Simulation summary

With r²SCAN+rVV10 with HSE06 band edges, we obtain for P63/mmc Hf(0001) on Pm-3m BaSnO3(100), fit 3 (remark: this method failed a lab check: a barrier's change between two metals on one substrate) an n-type SBH of -0.815 eV and a p-type SBH of 3.40 eV.
With r²SCAN+rVV10 with HSE06 band edges, we obtain for orthorhombic YAlO₃(001) on a rhombohedral GeTe(112̄0) substrate a valence-band offset (film minus the substrate) of -3.60 eV and a conduction-band offset (film minus the substrate) of 3.05 eV.
With r²SCAN+rVV10 with HSE06 band edges, we obtain for antifluorite Na₂O(110) on a hexagonal CuAlO₂(101̄0) substrate a valence-band offset (film minus the substrate) of -1.34 eV and a conduction-band offset (film minus the substrate) of -1.25 eV.
With r²SCAN+rVV10 with HSE06 band edges, we obtain for the tetragonal TaTe₄(100)/rock-salt MgO(100) interface (remark: this method failed a lab check: a barrier's change between two metals on one substrate) an n-type SBH of 5.19 eV and a p-type SBH of 1.50 eV.